First-principles data

* amorphous HfO2 with 6.7 OH per nm², reaction [C6H5FN]* + HfCl4 → Cl* + [C6H5FN]HfCl3 at a full inhibitor layer of FC6H4NH2 (bound by FC6H4NH2 + OH* → C6H5NF* + H2O; 3.3 per nm²), less one molecule per cell,, 1.19 nm² cell: HSE06-D3(BJ)//r2SCAN+rVV10 (remark: not checked against measurements; in the adsorbed product the ligand only bridges to the surface; one patch of a glass that a learned potential made) reaction energy with the products still adsorbed, referenced to the separated reactants -1.80 eV
* amorphous SiO₂ with 4.1 OH per 100 Å² of surface, dicarbonyl(methylcyclopentadienyl)(nitrosyl)molybdenum adsorbed on a full inhibitor layer of acetic acid (bound by AcOH + OH* → C2H3O2* + H2O; 3.4 per nm²), less one molecule per cell,, in-plane cell area 1.45 nm²: transition-state theory on ωB97M-V//r2SCAN+rVV10 (remark: not checked against measurements; one patch of a glass that a learned potential made; the slab has a lower form; with estimated vibrations) molecular desorption activation energy from the local Arrhenius slope at 250 °C 0.75 eV, log10 of the rate coefficient for molecular desorption in s⁻¹ at 150 °C 8.9, log10 of the rate coefficient for molecular desorption in s⁻¹ at 250 °C 10.7, log10 of the rate coefficient for molecular desorption in s⁻¹ at 350 °C 11.8
* TiN(111) terminated by a full O overlayer where the next N plane would sit, with one H per three O, reaction O-H* + Ru(C6H6)(chd) → O-Ru(C6H6)(chd·H)* (Ru(C6H6)(chd) = (benzene)(1,3-cyclohexadiene)ruthenium), 0.93 nm² periodic slab, gas held at 10 Pa: transition-state theory on rev-vdW-DF2//r2SCAN+rVV10 (remark: this method missed its lab check on sticking probabilities; a lower path may exist; the product can fall back, so it assumes a further step that takes 1 s; the saddle may be that of another motion) log₁₀ of the net reaction rate per surface site (s⁻¹) at 150 °C, side reactions ignored -12.4, log₁₀ of the net reaction rate per surface site (s⁻¹) at 250 °C, side reactions ignored -12.8, log₁₀ of the net reaction rate per surface site (s⁻¹) at 350 °C, side reactions ignored -13.1, log₁₀ of the net reaction rate per surface site (s⁻¹) at 450 °C, side reactions ignored -13.3
* OH-terminated a-WO₃ (4.1 OH/nm²) as a model for tungsten native oxide, reaction MoCl5 → MoCl4* + Cl* at a full inhibitor layer of acetic acid (bound by AcOH + OH* → C2H3O2* + H2O; 3.4 per nm²), less one molecule per cell,, 1.46 nm² periodic slab, gas held at 10 Pa: transition-state theory on HSE06-D3(BJ)//r2SCAN+rVV10 (remark: not checked against measurements; a higher saddle may lie on the way; an unconfirmed saddle; one patch of a glass that a learned potential made; the product can fall back, so it assumes a further step that takes 1 s; with estimated vibrations) log₁₀ of the net reaction rate per surface site (s⁻¹) at 250 °C, side reactions ignored -1.1, log₁₀ of the net reaction rate per surface site (s⁻¹) at 400 °C, side reactions ignored -3.8, log₁₀ of the net reaction rate per surface site (s⁻¹) at 550 °C, side reactions ignored -5.6
* Si0.5Ge0.5(100), with OH on each dimer's Si and H on its Ge, on alternate sides of the row, reaction Ge-H* + Ru(EtCp)2 → Ge-Ru(EtCp)* + EtCpH (Ru(EtCp)2 = bis(ethylcyclopentadienyl)ruthenium) at a full inhibitor layer of (dimethylamino)trimethylsilane (bound by SiMe3(NMe2) + H* → SiC3H9* + C2H7N; 3.3 per nm²), less one molecule per cell,, 1.22 nm² cell: HSE06-D3(BJ)//r2SCAN+rVV10 (remark: not checked against measurements; a higher saddle may lie on the way; from a constrained structure, not a true saddle; one random arrangement of the alloy) apparent barrier (transition state vs. separated reactants) 2.73 eV, Ea from the adsorbed state 3.73 eV, inhibitor-induced shift in transition-state energy (inhibited minus uninhibited surface, each at its best site) 1.62 eV
* clean NiAl(110) surface, bis(ethylcyclopentadienyl)ruthenium adsorbed on a full inhibitor layer of butanethiol (bound by BuSH → C4H9S* + ½ H2; 6.5 per nm²), in-plane cell area 0.92 nm²: r2SCAN+rVV10 (remark: crowded by its periodic images) interatomic distance of the closest molecule–inhibitor hydrogen–hydrogen pair 2.19 angstrom, Ru height of the precursor above the pristine layer's top heavy atom 4.1 angstrom, net Bader charge on the adsorbed molecule 0.01 e
* bare Ru(0001), reaction Ru(tmm)(CO)3 → C7H5O3Ru* + H* (by C-H scission; Ru(tmm)(CO)3 = tricarbonyl(trimethylenemethane)ruthenium) at a full inhibitor layer of (dimethylamino)dimethyl(octyl)silane (bound by SiMe2(nOct)(NMe2) → SiC12H28N* + ½ H2; 1.9 per nm²), less one molecule per cell,, 1.57 nm² cell, gas at 10 Pa: transition-state theory on rev-vdW-DF2//r2SCAN+rVV10 (remark: not checked against measurements; assumes that the H is carried off; from a constrained structure, not a true saddle; the reference layer relaxed to a lower form; the top may be a constrained point on the way into the layer; with estimated vibrations) log₁₀ of the net reaction rate per surface site (s⁻¹) at 150 °C, side reactions ignored 2.7, log₁₀ of the net reaction rate per surface site (s⁻¹) at 250 °C, side reactions ignored 1.9, log₁₀ of the net reaction rate per surface site (s⁻¹) at 350 °C, side reactions ignored 1.4
* Si(100)-(2×1), with one NH2 and one H on each dimer, and every NH2 on the same side of the row, reaction MoOCl4 → MoCl4* + O*, 1.18 nm² cell: HSE06-D3(BJ)//r2SCAN+rVV10 (remark: not checked against measurements) ΔE_rxn (separated reactants → adsorbed products, surface annealed) -3.67 eV
* bare W(110), reaction ZrCp(NMe2)3 → C11H22N3Zr* + H* (by C-H scission; ZrCp(NMe2)3 = (cyclopentadienyl)tris(dimethylamido)zirconium) at a full inhibitor layer of butanethiol (bound by BuSH → C4H9S* + ½ H2; 6.1 per nm²), 1.48 nm² cell, gas at 10 Pa: transition-state theory on rev-vdW-DF2//r2SCAN+rVV10 (remark: not checked against measurements; from a constrained structure, not a true saddle; with estimated vibrations) Arrhenius activation energy of the reaction from the adsorbed state at 250 °C 7.13 eV, decadic logarithm of the rate coefficient in s⁻¹ for reaction out of the adsorbed state at 250 °C -60.8, lg of the reactive collision probability at the surface at 250 °C -76.6
* amorphous MoO3 with 4.1 OH per nm² (a model of molybdenum's native oxide), (1-ethyl-1,4-cyclohexadiene)(ethylbenzene)ruthenium adsorbed, 1.46 nm² cell: HSE06-D3(BJ)//r2SCAN+rVV10 (remark: not checked against measurements; one patch of a glass that a learned potential made) E_ads of the molecule (negative = bound) -2.19 eV
* bare TiC(100), reaction Ru(EtCp)2 → C14H17Ru* + H* (by C-H scission; Ru(EtCp)2 = bis(ethylcyclopentadienyl)ruthenium), 1.21 nm² cell, gas at 10 Pa: transition-state theory on optB88-vdW//r2SCAN+rVV10 (remark: r2SCAN+rVV10 missed its lab check on sticking probabilities; crowded by its periodic images; the product can fall back, so it assumes a further step that takes 1 s; with estimated vibrations) log₁₀ of the net reaction rate per surface site (s⁻¹) at 150 °C, side reactions ignored -11.2, log₁₀ of the net reaction rate per surface site (s⁻¹) at 250 °C, side reactions ignored -11.8, log₁₀ of the net reaction rate per surface site (s⁻¹) at 350 °C, side reactions ignored -12.1, log₁₀ of the net reaction rate per surface site (s⁻¹) at 450 °C, side reactions ignored -12.3
* bare tetragonal W₂N(001), β-Mo₂N-type, reaction Hf(NMe2)4 → C8H23HfN4* + H* (by C-H scission, on the surface's metal atoms; Hf(NMe2)4 = tetrakis(dimethylamido)hafnium), 1.46 nm² periodic slab, gas held at 10 Pa: transition-state theory on optB88-vdW//r2SCAN+rVV10 (remark: r2SCAN+rVV10 missed its lab check on sticking probabilities; its electronic state is in doubt; the slab has a lower form) log₁₀ of the net reaction rate per surface site (s⁻¹) at 150 °C, side reactions ignored 4.1, log₁₀ of the net reaction rate per surface site (s⁻¹) at 250 °C, side reactions ignored 4.1, log₁₀ of the net reaction rate per surface site (s⁻¹) at 350 °C, side reactions ignored 4.0, log₁₀ of the net reaction rate per surface site (s⁻¹) at 450 °C, side reactions ignored 4.0